Calculated properties

HSEsol predicts that LiLaSn2 (Cmcm) has a density of states within about 0.4 eV of the Fermi level of 0.227 states/eV per atom.
hybrid DFT (HSE06) gives TaMnGe (P-62m) (remark: doubtful: the result may owe much to the strain of another method's geometry) a net magnetic moment of 1.1 μB per atom.
r2SCAN+D3(BJ)-ATM predicts that a neutral zinc vacancy defect (site 1 of 6) in ZnO (P3m1) (supercell size: 36 atoms, chemical potential limit: O-rich) has a formation energy of 2.8 eV.
DFT (PBEsol) gives LaAuO (R-3m) a formation energy of -2.1 eV per atom.
hybrid DFT (HSE06) gives a (110) slab of HfAu5Zn4 (P4/mmm) (thickness t = 4.4 Å) (remark: doubtful: it includes the strain energy of another functional's geometry) a surface energy of 1.0 J/m².
DFT (PBEsol) predicts that Sn2Si5C (I-4) has a formation energy of 0.2 eV per atom.
DFT (PBEsol) predicts that a (110) slab of ScPt2In (P4/mmm) (thickness t = 17.0 Å) has a density of states within about 0.2 eV of the Fermi level of 0.401 states/eV per atom.
hybrid DFT (HSE06) gives a neutral N vacancy (site 4 of 6) in Hf3Ti2VN6 (P3m1) (48-atom cell, from the pure elements) (remark: doubtful: it includes the strain energy of another functional's geometry) a formation energy of -0.1 eV.
DFT (PBEsol) predicts that MnAl5 (P6322) (remark: without LO-TO splitting) has a highest zone-center phonon frequency of 442 cm⁻¹.
hybrid DFT (HSE06) gives a (001) slab of CeRu4Sn6 (I-42m) (thickness t = 14.6 Å) a surface energy of 1.6 J/m².
SCAN predicts that a (111) slab of antifluorite Mg2C (thickness t = 18.8 Å) has an ionization potential of 3.1 eV.
DFT (r2SCAN) predicts that a (100) slab of Mg2Pd5Al (Pbam) (thickness t = 13.5 Å) has a work function of 4.1 eV.